Simulation summary

ScTi2Ni4Ge4 (space group Immm, orthorhombic) by r2SCAN => ⟨q_Bader⟩(Sc) 1.56 e, ⟨q_Bader⟩(Ti) 1.43 e, ⟨q_Bader⟩(Ni) -0.40 e, ⟨q_Bader⟩(Ge) -0.70 e
Ca2Zn3AlGe4 (space group P-4m2, tetragonal) by r2SCAN => ΔEf -0.35 eV atom⁻¹
Y2Ag3Au (space group P4mm, tetragonal) by r2SCAN => bulk modulus B 88 GPa
Fe2Si (space group P4/mmm, tetragonal) by r2SCAN => CIE 1976 lightness 77, CIE a* 2, colour coordinate b* 1, CIELAB chroma C* 2